* Lu4Sc2CoO12 in P1: HSE06 (remark: doubtful: it includes the strain energy of another functional's geometry) ΔH_f -2.9 eV/atom
* InGaO3 in Cmc2_1, (010)-plane biaxial strain: -1%: HSE06+D3 d_max from In to its first coordination shell 2.266 Å, out-of-plane strain normal to (010) 1.052 %
* MgHg2ZnTe4 in R3m, ordered R3m structure with 30% unlike-atom pairs: r2SCAN energy measured from that of the R3m ordering with an unlike-pair fraction of 40% 0.145 meV/atom
* Cu3AgO4 in Pmmm: MACE-MPA-0 (machine-learned potential) G_VRH 21.66 GPa, Hill-averaged Young's modulus 61.25 GPa, frequency of the highest optical mode at Γ in the computed cell 494.5 cm^-1, configurational energy (Fmmm ordering taken as zero) 17.54 meV/atom, VRH Poisson's ratio 0.414, longitudinal wave velocity of the polycrystalline aggregate 4.853 km s⁻¹
* Ba3Mn2FeO9 in P3m1: MACE-MPA-0 (machine-learned potential) (remark: doubtful) G_VRH 70.19 GPa, Hill-averaged Young's modulus 174.8 GPa, C11 217.4 GPa, C12 68.61 GPa, C13 56.48 GPa, C33 231.7 GPa
* TaRuCoGa in F-43m, (111)-plane biaxial strain: -2%: HISS mean density of states in a window of roughly ±0.2 eV centred on E_F 0.231 states/eV per atom, spin polarization around the Fermi energy 99.93 %, largest local spin magnetic moment μ_spin 1.540 μB
* α-CaF2, uniaxial [111] strain of -0.5%: MACE-MPA-0 (machine-learned potential) strain energy per atom 0.074 meV/atom, stress along the uniaxial loading direction (positive for tension) -0.330 GPa
* YAl3O6 in R-3: MS-B86bl atomic volume 11 Å^3/atom